DFT results

evGW0@r²SCAN predicts that monoclinic Ga$_2$InP$_3$ (C2) (remark: doubtful: the k-mesh, or the interpolation on it, may be too coarse) has a calculated largest energy gap near the Fermi level of 1.953 eV and a calculated energy gap between occupied and unoccupied states of 1.953 eV.

DFT-PBEsol predicts that trigonal Ag$_2$CaS$_2$ (P$\bar{3}$m1) has a calculated band gap of 0.77 eV.

DFT-PBEsol predicts that tetragonal Br$_4$Cs$_2$I$_2$Tc(100) (I4/mmm) (t$_{film}$ = 7.8 Å) has a calculated band gap of 0.00 eV.

DFT-HSE06 predicts that an As-on-Sn substitution in NaCl-type SeSn (1 out of 16) (remark: doubtful: the cells may differ in a second way, such as a distortion that only some of them made, so their differences needn't come from the stated change) has a substitution energy of 1.49 eV.

MS-B86bl gives Ba2SrIn (I-4) (remark: doubtful: it includes the strain energy of another functional's geometry) a ΔH$_f$ of -0.20 eV/atom.

DFT-r2SCAN predicts that a neutral Te antisite on the Hg site (site 1 of 2) in tetragonal CuGaHg$_2$Te$_4$ (I$\bar{4}$) (calculated in a cell of 32 atoms) has an avg. 1NN radial relaxation around the defect (+ outward, − inward) of 0.153 Å and a max. displacement of host atoms of 0.661 Å.

TM gives the (010) surface of TlFeBr3 (Pnma) (7.6 Å film) an electron affinity of 4.62 eV.

PBEsol+SOC gives a (10-10) film of BaO (about 8 Å thick, with Pb for the outermost Ba) an electron affinity of 3.45 eV.